Simulation summary

At the HSE06 ΔSCF level, an In atom (bonded to 1 N at 2.12 Å and 5 O at 2.17 to 2.45 Å; bonded to the added N; 1.0 Å into the amorphous InGaZnO4 from the interface) at an O vacancy with added N (charge -1; 0.1 Å into the amorphous InGaZnO4 from the interface) in a stack of amorphous InGaZnO₄ capped with amorphous Al₂O₃ (remark: atoms' shifts narrowly missed their lab check; one small model of the interface; includes a wider rearrangement of the stack) shows a core-level In 3d binding-energy shift (relative to the same atom without the defect) of -0.52 eV.